Calculated properties

| Compound | Symmetry | Theory | Result |
|---|---|---|---|
| V4AuSiC2 | P-6m2 | PBEsol+DMFT | maximum PM-phase persistent d-shell moment 0.214 μB; largest instantaneous d-electron local moment 1.801 μB; quasiparticle mass enhancement factor m*/mb 1.204 |
| intermetallic InAlPb2 | P4/mmm | LDA | volume per atom 25.6 Å³ per atom |